ferroelectric orthorhombic HfO2, Mo interstitial, μ_i = μ_i(pure element) for every species; r²SCAN with HSE06 band edges (remark: a lower state may be missing; not checked against measurements); ΔH_f (E_F = E_VBM + E_g/2) 5.46 eV; most stable charge state with the Fermi level at midgap 2 e
free-standing Hf0.5Zr0.5O2 slab (parent phase: polar orthorhombic Pca21, orientation: (011), cation layers: 8), c as the polar axis, Hf layers alternating with Zr layers, each surface carrying 1 adsorbed NH3 per 37 Å²; r²SCAN on r²SCAN+rVV10 geometries (remark: not checked against measurements; includes the effect of the field from its faces' net charge; it may have no barrier to the lower form; only metastable); slab energy in excess of the bulk crystal and free NH3 at 0 K, divided by the total area of both surfaces 1.239 J/m^2; energy with respect to the bulk monoclinic (P21/c) phase and isolated NH3 at 0 K 416.8 meV per cation